## Ag at the (10-12)[1-210] symmetric tilt boundary in hexagonal close-packed Ru, 1.46 solute atoms per nm²
RPBE results
remark: the same calculation in r2SCAN missed its lab check
segregation energy at the most stable site, relative to the most stable site in bulk Ru (negative = bound): -0.62 eV